First-principles data

Li$_6$Fe$_2$O$_7$ (space group P-1) / r2SCAN+U shifted to the HSE06 gap / refractive index at long wavelengths: 2.18 / electronic permittivity: 4.75 / refractive index at 589 nm: 2.35 / birefringence at long wavelengths: 0.318 / birefringence at 589 nm: 0.429 / onset of direct absorption at 1 per μm: 2.79 eV